Simulation summary

DFT-r2SCAN gives an In atom (bonded to 6 O; 2.71 Å from the defect) at interstitial H (charge -1; as a hydroxyl; nearest metals Zn at 2.5 Å, In at 2.6 Å, In at 2.7 Å, In at 2.7 Å and In at 2.7 Å) in InGaZnO4 quenched into the amorphous state at 3 K ps⁻¹ (remark: such values missed their lab check, which had only other elements; a learned potential made the glass; metals trap two of the electrons, and in HSE06 such forms are almost never as stable as charge +1; includes a lasting rearrangement of the glass) a nuclear quadrupole interaction constant C_Q(¹¹⁵In) of -233 MHz and an EFG tensor asymmetry of 0.38. DFT-r2SCAN gives diffusion of the pair of substitutional Al and a vacancy on Ti sites along the Σ5 (210)[001] symmetric tilt grain boundary in rock-salt TiN (remark: not checked against measurements) a migration energy barrier in the [001] direction of 3.57 eV, a migration energy barrier in the [1-20] direction of 3.68 eV, a lowest activation energy for migration along the boundary minus that in the bulk of -0.24 eV and a migration barrier in the easiest direction minus the bulk's, plus the segregation energy of -0.88 eV.